a single Mo adatom on Cu(111) with Ti in a quarter of its top layer | r²SCAN+rVV10 (remark: the program warned about an electronic state; the added element's arrangement is assumed) | minimum adatom–Cu distance at the TS of the lowest-barrier hop 2.28 angstrom | elevation above the unadsorbed surface's outermost atom at the activated state of the easiest hop 1.45 angstrom | Bader charge at the saddle point for the most favorable hop -0.25 e | unsigned Hirshfeld spin moment of the adatom in the transition state for the easiest hop 0.21 μB